First-principles data

Calculations on Mn3V2Ti in No. 123 with r2SCAN meta-GGA yield an interband imaginary permittivity ε″ at 0.5 eV of 43, an interband imaginary permittivity ε″ at 0.75 eV of 43, an interband imaginary permittivity ε″ at 1 eV of 43, an interband imaginary permittivity ε″ at 1.25 eV of 26, an interband imaginary permittivity ε″ at 1.5 eV of 22 and an interband imaginary permittivity ε″ at 2 eV of 18.